Within r2SCAN+U, trititanium pentoxide [C2/m] (300 K) is found to have a phonon frequency below which 50% of the heat is carried for a grain size of 100 nm of 120 1/cm and a phonon frequency below which 90% of the heat is carried for a grain size of 100 nm of 340 1/cm.
Within r2SCAN meta-GGA, phase Egg (AlSiO3(OH)) (300 K) is found to have a phonon frequency below which 50% of the heat is carried for a grain size of 100 nm of 173 1/cm and a phonon frequency below which 90% of the heat is carried for a grain size of 100 nm of 411 1/cm.
MgAl2TeO6 [C2/c] (300 K) was studied in r2SCAN meta-GGA, where its phonon frequency below which 50% of the heat is carried for a grain size of 100 nm equals 91 1/cm and its phonon frequency below which 90% of the heat is carried for a grain size of 100 nm equals 297 1/cm.
Gd2O3 [R-3c] (at 600 K) was studied in r2SCAN meta-GGA, where its phonon frequency below which 50% of the heat is carried for a grain size of 100 nm equals 67 1/cm and its phonon frequency below which 90% of the heat is carried for a grain size of 100 nm equals 164 1/cm.
Within r2SCAN meta-GGA, AuAl5S8 [F-43m] (at 600 K) is found to have a phonon frequency below which 50% of the heat is carried for a grain size of 100 nm of 133 1/cm and a phonon frequency below which 90% of the heat is carried for a grain size of 100 nm of 245 1/cm.
emplectite (BiCuS2) (300 K) was studied in r2SCAN+rVV10, where its phonon frequency below which 50% of the heat is carried for a grain size of 100 nm equals 39 1/cm and its phonon frequency below which 90% of the heat is carried for a grain size of 100 nm equals 76 1/cm.
Within r2SCAN+rVV10, Ba2SnSb2 [Cmc21] (at 300 K) is found to have a phonon frequency below which 50% of the heat is carried for a grain size of 100 nm of 36 1/cm and a phonon frequency below which 90% of the heat is carried for a grain size of 100 nm of 79 1/cm.
Within r2SCAN+rVV10, W3MoTe6Se2 [P-6m2] (at 300 K) is found to have a phonon frequency below which 50% of the heat is carried for a grain size of 100 nm of 68 1/cm and a phonon frequency below which 90% of the heat is carried for a grain size of 100 nm of 115 1/cm.
Al2S3 [I41/amd] (at 300 K) was studied in r2SCAN meta-GGA, where its phonon frequency below which 50% of the heat is carried for a grain size of 100 nm equals 81 1/cm and its phonon frequency below which 90% of the heat is carried for a grain size of 100 nm equals 218 1/cm.
ordered Mg0.25Hg0.25Cd0.5S [I-42m] (300 K) was studied in r2SCAN+rVV10, where its phonon frequency below which 50% of the heat is carried for a grain size of 100 nm equals 45 1/cm and its phonon frequency below which 90% of the heat is carried for a grain size of 100 nm equals 98 1/cm.
Au3AsS3 [R3c] (at 300 K) was studied in r2SCAN meta-GGA, where its phonon frequency below which 50% of the heat is carried for a grain size of 100 nm equals 33 1/cm and its phonon frequency below which 90% of the heat is carried for a grain size of 100 nm equals 119 1/cm.
YScSi2O7 [C2] (300 K) was studied in r2SCAN meta-GGA, where its phonon frequency below which 50% of the heat is carried for a grain size of 100 nm equals 98 1/cm and its phonon frequency below which 90% of the heat is carried for a grain size of 100 nm equals 322 1/cm.
Within r2SCAN+rVV10, MnGe2Te4 [R-3m] (at 300 K) is found to have a phonon frequency below which 50% of the heat is carried for a grain size of 100 nm of 55 1/cm and a phonon frequency below which 90% of the heat is carried for a grain size of 100 nm of 81 1/cm.
Within r2SCAN+rVV10, Bi6WO12 [R-3] (300 K) is found to have a phonon frequency below which 50% of the heat is carried for a grain size of 100 nm of 41 1/cm and a phonon frequency below which 90% of the heat is carried for a grain size of 100 nm of 231 1/cm.
MnPF [P-1] (300 K) was studied in r2SCAN meta-GGA, where its phonon frequency below which 50% of the heat is carried for a grain size of 100 nm equals 66 1/cm and its phonon frequency below which 90% of the heat is carried for a grain size of 100 nm equals 156 1/cm.
NbV2O6 [P1] (300 K) was studied in r2SCAN+U, where its phonon frequency below which 50% of the heat is carried for a grain size of 100 nm equals 101 1/cm and its phonon frequency below which 90% of the heat is carried for a grain size of 100 nm equals 299 1/cm.
AuScS2 [R-3m] (600 K) was studied in r2SCAN meta-GGA, where its phonon frequency below which 50% of the heat is carried for a grain size of 100 nm equals 67 1/cm and its phonon frequency below which 90% of the heat is carried for a grain size of 100 nm equals 201 1/cm.
ZnSnSbAs [Cc] (600 K) was studied in r2SCAN+rVV10, where its phonon frequency below which 50% of the heat is carried for a grain size of 100 nm equals 46 1/cm and its phonon frequency below which 90% of the heat is carried for a grain size of 100 nm equals 105 1/cm.
Mg2Ta2VO8 [C2/c] (300 K) was studied in r2SCAN+U, where its phonon frequency below which 50% of the heat is carried for a grain size of 100 nm equals 71 1/cm and its phonon frequency below which 90% of the heat is carried for a grain size of 100 nm equals 310 1/cm.
Mg3Nb2O8 [C2/m] (600 K) was studied in r2SCAN meta-GGA, where its phonon frequency below which 50% of the heat is carried for a grain size of 100 nm equals 93 1/cm and its phonon frequency below which 90% of the heat is carried for a grain size of 100 nm equals 293 1/cm.
Within r2SCAN meta-GGA, BaMnPtO6 [P312] (600 K) is found to have a phonon frequency below which 50% of the heat is carried for a grain size of 100 nm of 68 1/cm and a phonon frequency below which 90% of the heat is carried for a grain size of 100 nm of 260 1/cm.
Within r2SCAN meta-GGA, KNa2P3O9 [P-1] (300 K) is found to have a phonon frequency below which 50% of the heat is carried for a grain size of 100 nm of 48 1/cm and a phonon frequency below which 90% of the heat is carried for a grain size of 100 nm of 149 1/cm.
La3MnGaS7 [P63] (300 K) was studied in r2SCAN meta-GGA, where its phonon frequency below which 50% of the heat is carried for a grain size of 100 nm equals 42 1/cm and its phonon frequency below which 90% of the heat is carried for a grain size of 100 nm equals 111 1/cm.
AgZn2BO4 [I-42m] (300 K) was studied in r2SCAN meta-GGA, where its phonon frequency below which 50% of the heat is carried for a grain size of 100 nm equals 79 1/cm and its phonon frequency below which 90% of the heat is carried for a grain size of 100 nm equals 204 1/cm.
Li6UO6 [R-3m] (at 300 K) was studied in r2SCAN meta-GGA, where its phonon frequency below which 50% of the heat is carried for a grain size of 100 nm equals 84 1/cm and its phonon frequency below which 90% of the heat is carried for a grain size of 100 nm equals 254 1/cm.
Within r2SCAN meta-GGA, Ba2H3Br [P-3m1] (300 K) is found to have a phonon frequency below which 50% of the heat is carried for a grain size of 100 nm of 60 1/cm and a phonon frequency below which 90% of the heat is carried for a grain size of 100 nm of 97 1/cm.
Within r2SCAN+rVV10, BiCdSe2I [C2/m] (300 K) is found to have a phonon frequency below which 50% of the heat is carried for a grain size of 100 nm of 32 1/cm and a phonon frequency below which 90% of the heat is carried for a grain size of 100 nm of 102 1/cm.
Ba3Sc2Bi4 [C2/m] (300 K) was studied in r2SCAN+rVV10, where its phonon frequency below which 50% of the heat is carried for a grain size of 100 nm equals 39 1/cm and its phonon frequency below which 90% of the heat is carried for a grain size of 100 nm equals 173 1/cm.
Within r2SCAN+U+rVV10, titanium oxybromide [Pmmn] (600 K) is found to have a phonon frequency below which 50% of the heat is carried for a grain size of 100 nm of 110 1/cm and a phonon frequency below which 90% of the heat is carried for a grain size of 100 nm of 544 1/cm.
Within r2SCAN meta-GGA, Y2OS2 [P21/c] (600 K) is found to have a phonon frequency below which 50% of the heat is carried for a grain size of 100 nm of 66 1/cm and a phonon frequency below which 90% of the heat is carried for a grain size of 100 nm of 191 1/cm.
Within r2SCAN+U, Co2(TeO3)F2 [Pnma] (300 K) is found to have a phonon frequency below which 50% of the heat is carried for a grain size of 100 nm of 67 1/cm and a phonon frequency below which 90% of the heat is carried for a grain size of 100 nm of 203 1/cm.
NdCrOSe2 [C2/m] (300 K) was studied in r2SCAN meta-GGA, where its phonon frequency below which 50% of the heat is carried for a grain size of 100 nm equals 83 1/cm and its phonon frequency below which 90% of the heat is carried for a grain size of 100 nm equals 162 1/cm.